Computed values

glassy S$_{0.36}$Sb$_{0.33}$Ge$_{0.31}$ was studied in r2SCAN+rVV10 (remark: a learned potential made the glass), where its phonon heat capacity C$_{v}$(100 K) in the harmonic approximation equals 0.217 J/(g K), its phonon heat capacity C$_{v}$(150 K) in the harmonic approximation equals 0.265 J/(g K), its phonon heat capacity C$_{v}$(200 K) in the harmonic approximation equals 0.291 J/(g K), its phonon heat capacity C$_{v}$(250 K) in the harmonic approximation equals 0.305 J/(g K), its phonon heat capacity C$_{v}$(300 K) in the harmonic approximation equals 0.314 J/(g K) and its phonon heat capacity C$_{v}$(400 K) in the harmonic approximation equals 0.323 J/(g K).
amorphous B67Ca33 oxide was studied in r2SCAN+rVV10 (remark: a learned potential made the glass), where its phonon heat capacity C$_{v}$(500 K) in the harmonic approximation equals 1.06 J/(g K) and its phonon heat capacity C$_{v}$(600 K) in the harmonic approximation equals 1.14 J/(g K).
Within DFT (r2SCAN), melt-quenched amorphous Cu$_{0.55}$Fe$_{0.21}$Al$_{0.19}$P$_{0.05}$ (remark: a learned potential made the glass; some cells are partly ordered) is found to have a phonon heat capacity C$_{v}$(100 K) in the harmonic approximation of 0.266 J/(g K), a phonon heat capacity C$_{v}$(150 K) in the harmonic approximation of 0.350 J/(g K), a phonon heat capacity C$_{v}$(200 K) in the harmonic approximation of 0.393 J/(g K), a phonon heat capacity C$_{v}$(250 K) in the harmonic approximation of 0.417 J/(g K), a phonon heat capacity C$_{v}$(300 K) in the harmonic approximation of 0.432 J/(g K) and a phonon heat capacity C$_{v}$(400 K) in the harmonic approximation of 0.447 J/(g K).
Within DFT (r2SCAN), melt-quenched amorphous Fe$_{0.73}$P$_{0.19}$B$_{0.08}$ (remark: a learned potential made the glass) is found to have a phonon heat capacity C$_{v}$(100 K) in the harmonic approximation of 0.246 J/(g K), a phonon heat capacity C$_{v}$(150 K) in the harmonic approximation of 0.346 J/(g K), a phonon heat capacity C$_{v}$(200 K) in the harmonic approximation of 0.404 J/(g K), a phonon heat capacity C$_{v}$(250 K) in the harmonic approximation of 0.439 J/(g K), a phonon heat capacity C$_{v}$(300 K) in the harmonic approximation of 0.462 J/(g K) and a phonon heat capacity C$_{v}$(400 K) in the harmonic approximation of 0.487 J/(g K).
Within r2SCAN+rVV10, glassy Si$_{0.68}$Ba$_{0.16}$Al$_{0.1}$P$_{0.06}$O$_{1.82}$ (remark: a learned potential made the glass) is found to have a phonon heat capacity C$_{v}$(100 K) in the harmonic approximation of 0.238 J/(g K), a phonon heat capacity C$_{v}$(150 K) in the harmonic approximation of 0.352 J/(g K), a phonon heat capacity C$_{v}$(200 K) in the harmonic approximation of 0.446 J/(g K), a phonon heat capacity C$_{v}$(250 K) in the harmonic approximation of 0.525 J/(g K), a phonon heat capacity C$_{v}$(300 K) in the harmonic approximation of 0.590 J/(g K) and a phonon heat capacity C$_{v}$(400 K) in the harmonic approximation of 0.689 J/(g K).
Within r2SCAN+rVV10, glassy Sn$_{0.67}$Ge$_{0.18}$Zn$_{0.09}$Al$_{0.06}$O$_{1.88}$ (remark: a learned potential made the glass) is found to have a phonon heat capacity C$_{v}$(500 K) in the harmonic approximation of 0.487 J/(g K) and a phonon heat capacity C$_{v}$(600 K) in the harmonic approximation of 0.504 J/(g K).
Within r2SCAN+rVV10, glassy SiO$_{2}$-Na$_{2}$O (molar ratio 67.5:32.5) (remark: a learned potential made the glass) is found to have a phonon heat capacity C$_{v}$(500 K) in the harmonic approximation of 1.03 J/(g K) and a phonon heat capacity C$_{v}$(600 K) in the harmonic approximation of 1.08 J/(g K).
glassy Sn$_{0.52}$Si$_{0.26}$Zn$_{0.22}$O$_{1.78}$ was studied in r2SCAN+rVV10 (remark: a learned potential made the glass), where its phonon heat capacity C$_{v}$(500 K) in the harmonic approximation equals 0.535 J/(g K) and its phonon heat capacity C$_{v}$(600 K) in the harmonic approximation equals 0.557 J/(g K).
glassy silicon yttrium oxynitride (Si$_{0.75}$Y$_{0.25}$O$_{0.938}$N$_{0.625}$) was studied in r2SCAN+rVV10 (remark: a learned potential made the glass), where its phonon heat capacity C$_{v}$(100 K) in the harmonic approximation equals 0.202 J/(g K), its phonon heat capacity C$_{v}$(150 K) in the harmonic approximation equals 0.325 J/(g K), its phonon heat capacity C$_{v}$(200 K) in the harmonic approximation equals 0.430 J/(g K), its phonon heat capacity C$_{v}$(250 K) in the harmonic approximation equals 0.518 J/(g K), its phonon heat capacity C$_{v}$(300 K) in the harmonic approximation equals 0.590 J/(g K) and its phonon heat capacity C$_{v}$(400 K) in the harmonic approximation equals 0.697 J/(g K).
glassy In$_{0.76}$Zn$_{0.18}$Hf$_{0.06}$O$_{x}$ was studied in r2SCAN+rVV10 (remark: a learned potential made the glass), where its phonon heat capacity C$_{v}$(500 K) in the harmonic approximation equals 0.419 J/(g K) and its phonon heat capacity C$_{v}$(600 K) in the harmonic approximation equals 0.430 J/(g K).
melt-quenched amorphous Co$_{0.38}$Ni$_{0.33}$B$_{0.29}$ was studied in DFT (r2SCAN) (remark: a learned potential made the glass), where its phonon heat capacity C$_{v}$(100 K) in the harmonic approximation equals 0.224 J/(g K), its phonon heat capacity C$_{v}$(150 K) in the harmonic approximation equals 0.325 J/(g K), its phonon heat capacity C$_{v}$(200 K) in the harmonic approximation equals 0.391 J/(g K), its phonon heat capacity C$_{v}$(250 K) in the harmonic approximation equals 0.435 J/(g K), its phonon heat capacity C$_{v}$(300 K) in the harmonic approximation equals 0.464 J/(g K) and its phonon heat capacity C$_{v}$(400 K) in the harmonic approximation equals 0.499 J/(g K).
Within r2SCAN+rVV10, amorphous C35B30N19Si16 at 2.620 g/cm³ (remark: a learned potential made the glass) is found to have a phonon heat capacity C$_{v}$(500 K) in the harmonic approximation of 1.22 J/(g K) and a phonon heat capacity C$_{v}$(600 K) in the harmonic approximation of 1.34 J/(g K).